SnIr2Ca2 [C2/c]; DFT-r2SCAN; N(EF): 0.18 per eV per atom
Sc2ZnC [P63/mmc]; DFT-r2SCAN; N(EF): 0.34 per eV per atom
YIr2Ga2 [P4/nmm]; DFT-r2SCAN; N(EF): 0.40 per eV per atom
SnNiBa [P21/c]; DFT-r2SCAN; N(EF): 0.32 per eV per atom
Ag2Cu3Sr [P6/mmm]; DFT-r2SCAN; N(EF): 0.39 per eV per atom
CuPt4Ni4 [I4/mmm]; DFT-r2SCAN; N(EF): 0.94 per eV per atom
Zn3AgHf8 [P4/mmm]; DFT-r2SCAN; N(EF): 0.60 per eV per atom
Zr5Si2P2 [Cmce]; DFT-r2SCAN; N(EF): 0.29 per eV per atom
MnZrP [P21/m]; DFT-r2SCAN; N(EF): 0.46 per eV per atom
SnCu4Sr2As3 [P-4m2]; DFT-r2SCAN; N(EF): 0.32 per eV per atom
Cd3Li [P63/mmc]; DFT-r2SCAN; N(EF): 0.27 per eV per atom
Fe2PdSe4 [C2/m]; DFT-r2SCAN; N(EF): 0.61 per eV per atom